Fe2CoNi5 in Cmmm by DFT (LDA) (remark: doubtful: it includes the strain energy of another functional's geometry) → alloy formation enthalpy from the Cmmm parent compounds Co3Ni5 and Fe3Ni5 -36.75 meV per atom